First-principles data

AlN, Sc replacing Al complexed with Ti replacing Al, charge -1, spin 1, about Cs symmetry, nucleus: Sc with 4 N at 2.05 to 2.09 Å, part of the defect, 2.85 Å from the atom with the most spin by DD-PBE0 on HSE06 geometries (remark: not checked against measurements) => ⁴⁵Sc quadrupolar coupling constant C_Q 8.88 MHz
monoclinic ZrO2 (P21/c), Sc on Zr's site next to interstitial H, charge +1, spin 1/2, about C1 symmetry, nucleus: Sc with 7 O at 2.11 to 2.27 Å and 1 H at 2.28 Å, part of the defect, 2.27 Å from the atom with the most spin by PBEsol on HSE06 geometries (remark: not checked against measurements; a lower, rearranged state exists) => ⁴⁵Sc quadrupolar coupling constant C_Q 9.25 MHz